Simulation summary

lithium metavanadate [P21/c, #14], (011) slab
functional: DFT (r2SCAN)
surface energy γ: 0.37 J/m2

HgGa2SiAs4 [I-4], (110) surface
functional: DFT (r2SCAN)
remark: may be polar
surface energy γ: 0.62 J/m2

MgAs2Se4 [C2/m, #12], (001) slab
functional: DFT (r2SCAN)
surface energy γ: 0.06 J/m2

HgIn2Se4 [P-42m], (001) surface
functional: r²SCAN+rVV10
surface energy γ: 0.37 J/m2

In4AsP3 [I-42m, #121], (105) slab
functional: r²SCAN+rVV10
surface energy γ: 0.92 J/m2

perovskite calcium metastannate, (121) slab
functional: DFT (r2SCAN)
surface energy γ: 1.45 J/m2

Cr5C4N [Amm2, #38], (031) slab, spin polarization neglected
functional: DFT (r2SCAN)
surface energy γ: 3.63 J/m2

TaNbGeSi3 [P4mm, #99], (001) slab
functional: DFT (PBEsol)
surface energy γ: 1.66 J/m2

Zn3Al3N5 [R3m], (0001) surface
functional: DFT (r2SCAN)
remark: may be polar
surface energy γ: 1.44 J/m2

YAlSe2S [Pnma, #62], (210) slab
functional: r²SCAN+rVV10
remark: perhaps lowered by a distortion
surface energy γ: 0.78 J/m2

cubic caesium potassium antimonide, (331) slab
functional: r²SCAN+rVV10
surface energy γ: 0.35 J/m2

Tl2PbBiIn3S8 [C2/m, #12], (001) slab
functional: DFT (r2SCAN)
surface energy γ: 0.14 J/m2